| Compound | Case | Theory | Remark | Net Rh growth per cycle (100 °C) [atoms/nm²] |
|---|---|---|---|---|
| plasma-free ALD of Rh metal on Rh(211) with [RhCl(CO)₂]2 and NH₃ | doses: 10 Pa for 2 s then 100 Pa for 10 s, with 5 s purges | a mean-field microkinetic model on r²SCAN+rVV10//rev-vdW-DF2 (worse than guessing on published processes) | this model missed its lab check; every site acts as a step edge in the model; the model has no sink for the precursor's carbon, so any that stays limits growth; the slab's lower magnetic state isn't used; self-limited growth | 6.3 |